Simulation summary

At the r²SCAN level, Si substituting for Sc at the Σ5 (210)[001] symmetric tilt grain boundary in L12 Al3Sc (substituting on the most compressed Sc site, one solute atom per 1.12 nm²) (remark: not checked against measurements; the solute relaxes over 1 Å off that site) shows a segregation energy from a substitutional site in bulk Al3Sc (negative if bound) of -1.31 eV.